r²SCAN run on ordered ZnSe0.875S0.125 (110) surface in F-43m, #216, terminated by Zn4Se3S over Zn4Se4, from the bulk band edges finished: CBM depth below vacuum = 4.04 eV
HSE run on AgInO5S (100) surface in C2/c, #15, terminated by O over O and AgInOS, from the bulk band edges finished: CBM depth below vacuum = 3.75 eV
HSE run on K3Ta2S11 in C2/c, (100) surface, ending in K over S and S, from the bulk band edges finished: CBM depth below vacuum = 2.48 eV
r²SCAN run on RhCuSr3O6 (001) surface in C2/c, #15, terminated by O over SrCu, from the bulk band edges finished: CBM depth below vacuum = 3.55 eV
r²SCAN run on Na2Mg2NiH6 in Pnma, (110) surface, ending in NaH over NaMg2H2, from the bulk band edges finished: CBM depth below vacuum = 1.09 eV
r2SCAN+rVV10 run on In2BaP2 (001) surface in P2_1/m, #11, terminated by Ba over In, from the bulk band edges finished: CBM depth below vacuum = 2.84 eV
r2SCAN+rVV10 run on Rb5GeP3 (101) surface in Pnma, #62, terminated by RbP over 2 Rb, from the bulk band edges finished: CBM depth below vacuum = 1.66 eV
r2SCAN+U run on WMnSrBaO6 (100) surface in F-43m, #216, terminated by O over BaSr, from the bulk band edges finished: CBM depth below vacuum = 1.06 eV
r²SCAN run on CdMgSi2As4 (001) surface in I-4, #82, terminated by half a plane of As over CdSi, from the bulk band edges finished: CBM depth below vacuum = 3.94 eV
HSE run on kyanite (Al2SiO5), (001) surface, terminated by 2 O over Al and O, from the bulk band edges finished: CBM depth below vacuum = 1.25 eV
HSE run on Nb2O3 in R-3, (01-12) surface, ending in NbO (out of NbO2) over O (out of NbO2) and NbO, from the bulk band edges finished: CBM depth below vacuum = 2.89 eV
r2SCAN+rVV10 run on CuRb2Br2Cl2 (110) surface in Cmce, #64, terminated by Cl over Br, from the bulk band edges finished: CBM depth below vacuum = 5.38 eV
HSE run on CoBa2O4 (001) surface in Pnma, #62, terminated by Ba over 2 O, from the bulk band edges finished: CBM depth below vacuum = 1.70 eV
r²SCAN run on PtSe (101) surface in P4_2/mmc, #131, terminated by Se over 2 Pt, from the bulk band edges finished: CBM depth below vacuum = 5.45 eV
r2SCAN+rVV10 run on ordered Sn0.5Ge0.5Te (10-14) surface in R-3m, #166, terminated by SnGeTe2 over SnGeTe2, from the bulk band edges finished: CBM depth below vacuum = 3.87 eV
HSE run on InNi2Zr2Sb (101) surface in I-42d, #122, terminated by Ni over ZrSb, from the bulk band edges finished: CBM depth below vacuum = 3.67 eV
HSE run on MoNdBa2O6 (1-11) surface in P-1, #2, terminated by O over O and O, from the bulk band edges (remark: 4f levels left out) finished: CBM depth below vacuum = 2.85 eV
HSE run on Cu2In2Se3S in C2, (20-1) surface, ending in Se over In, from the bulk band edges finished: CBM depth below vacuum = 4.75 eV
r²SCAN run on ZnNa2S2 (110) surface in Ibam, #72, terminated by Na over S, from the bulk band edges finished: CBM depth below vacuum = 0.84 eV
r2SCAN+rVV10 run on C36H34N2NiO6 (01-1) surface in P-1, #2, terminated by H over H (out of C2OH), H, CH, H, H (out of CH2), C2H (out of C3H2), C (out of CN), N (out of CN), CH (out of C3H2), CH (out of CH2), H, C, C2O (out of C2OH) and 3 H, from the bulk band edges finished: CBM depth below vacuum = 2.70 eV
HSE run on Mg2SrSb2 (10-11) surface in P-3m1, #164, terminated by Mg over Sb, from the bulk band edges finished: CBM depth below vacuum = 2.52 eV
r²SCAN run on Ti2Ba3O7 (010) surface in Fmm2, #42, terminated by BaO over TiO2, from the bulk band edges finished: CBM depth below vacuum = 0.58 eV
r²SCAN run on hexagonal diamond Si (10-10) surface, terminated by Si over Si, from the bulk band edges finished: CBM depth below vacuum = 4.11 eV [expt.: Si (cubic, Fd-3m): electron affinity = 4.05 eV]
r2SCAN+rVV10 run on FeBa12Si3S20 (012) surface in Pm, #6, terminated by Ba over Ba and S, from the bulk band edges finished: CBM depth below vacuum = 3.90 eV